DFT results

NaAlSe2 (I-42d)
functional: SCAN+rVV10
remark: doubtful: it includes the strain energy of another functional's geometry
formation energy: -1.19 eV/atom

Al₂InNAsP (Pm)
functional: MS0
remark: doubtful: it includes the strain energy of another functional's geometry
formation energy: -0.48 eV/atom

Sr2SnPbO6 (C2/m)
functional: r2SCAN meta-GGA
mean electron effective mass: 0.39 m_e

AlNbTiC (P3̄m1), ordered P3̄m1 structure with 17% unlike-atom pairs
functional: DFT (PBEsol)
volume: 13.9 Å³/atom

MgAg2TeSe4 (Imma), Imma order with 62% unlike pairs
functional: DFT (PBEsol)
density of states within about 0.4 eV of the Fermi level: 0.401 states/eV per atom
energy relative to the Imma order with 46% unlike pairs: 6.943 meV/atom

PtPd₆Fe (P4/mmm)
functional: DFT (PBEsol)
net magnetic moment: 0.64 μB/atom

ordered AlSe₀.₅S₀.₅ (Cm)
functional: DFT-LDA
mean electron effective mass: 0.45 m_e

CH₄N₂Se (P4̄2₁m), (001) plane strained biaxially by +2%
functional: r2SCAN+D4
remark: doubtful: the result may have an error that comes from the set-up or the analysis
mean electron effective mass: 2.06 m_e